According to DFT (r2SCAN), NiAs-type PtSb (P6<sub>3</sub>/mmc) has a ρ(300 K) for 8 nm × 8 nm wire from r2SCAN of 32.3 uOhm cm.